Simulation summary

dicobalt silicide (Co2Si) [Pnma] by r2SCAN meta-GGA -> heat of formation -0.3 eV/atom; vs experiment: formation enthalpy -27.6 kcal/mol, or -0.399 eV/atom (Co2Si type, orthorhombic)